First-principles data

Compound; Space group; Method; Remark; Formation energy [eV/atom]
Ca2RuIrO6; C2/m, monoclinic; DFT-r2SCAN; doubtful: the run may have ended in a false, metastable or unconverged electronic or spin state; -1.99